According to r²SCAN, hexagonal lead(II) telluride (No. 194) has a K_0 of 41 GPa. Measurements on PbTe (NaCl type, Fm-3m) find a bulk modulus of 41.1 GPa (single crystal, 298 K, ultrasonic). At the PBEsol level, 2-MnP4 (P-1) (-1% biaxial strain in the (010) plane) shows a softest optical mode frequency at q = 0 (negative if unstable) of 160.0 cm^-1. According to PBEsol, RuRh2Al3 (P4/mmm) (remark: without LO-TO splitting) has a highest optical phonon frequency at Γ of 397 cm^-1. At the HSE06 level, RhCo5 (P4/mmm) shows a DOS within ~0.2 eV of E_F of 0.486 states/eV per atom, a spin polarization ratio near the Fermi energy of -55.90 % and a largest local spin magnetic moment μ_spin of 2.131 μB. According to GAM, rhombohedral Cs4BeAs2 (No. 166) (remark: doubtful: it includes the strain energy of another functional's geometry) has a formation energy of -0.11 eV/atom. According to HSE06, rhombohedral NaTlSe2 (No. 166) (lattice parameters set to NaTlS2 values) has a computed bandgap energy of 0.64 eV. According to revPBE0, two-layer pseudowollastonite (monocalcium silicate) (No. 15) ((001) plane strained biaxially by +1%) has a computed bandgap energy of 7.42 eV. According to r2SCAN+rVV10, monoclinic RbTlI2O6 (No. 6) has a formation energy of -0.92 eV/atom. According to SG4, Nb7Pt (P4/mmm) has a cell volume per atom of 17.1 Å^3/atom. At the PET-OMAD-S+D3(BJ) (machine-learned potential) level, rhombohedral bismuth selenide chloride (No. 160) shows an average lattice thermal conductivity at room temperature of 3.252 W/mK, a lattice contribution to the thermal conductivity normal to the c axis at room temperature of 4.189 W/mK, a lattice thermal conductivity κ_L along c at room temperature of 1.379 W/mK and an average lattice thermal conductivity of the isotopically pure crystal at room temperature of 3.278 W/mK. At the r²SCAN level, Ta4WMoCu2 (Amm2) shows a DOS within ~0.2 eV of E_F of 0.728 states/eV per atom. At the r²SCAN level, tetragonal ZrCdGa2 (No. 123) (at a pressure of 1.5 GPa) shows a cell parameter a of 4.233 Å, a c lattice constant of 4.009 Å, a D_calc of 7.930 g cm⁻³, an average nearest-neighbour interatomic distance of 2.915 Å and an average nearest-neighbor distance at the 12-coordinate Cd site of 2.941 Å.